Calculated properties

| crystal | symmetry | theory | remark | excess enthalpy over a mechanical mixture of R-3m Sc4Ag2HgAl and R-3m Sc4Au2HgAl [meV atom⁻¹] |
|---|---|---|---|---|
| Sc8Ag3AuHg2Al2 | Cm | HSE12 | doubtful: it includes the strain energy of another functional's geometry | -1.878 |